At the r2SCAN meta-GGA level, Zn7Fe (space group Fm-3m, #225) (remark: metallic, and in good metals electrons carry most of the heat) shows a bulk over shear modulus of 2.60, a longitudinal sound speed of 4.42 km/s, a transverse sound speed of 2.23 km/s, a mean sound speed of 2.50 km/s, a Debye temperature of 312 K and a minimum lattice thermal conductivity of 0.87 W/(m K).
At the r2SCAN meta-GGA level, Pt2YB2 (space group C2/c, #15) shows a mean Bader basin volume (Y) of 14.5 Å³, a mean Bader basin volume (Pt) of 20.9 Å³ and a mean Bader basin volume (B) of 8.0 Å³.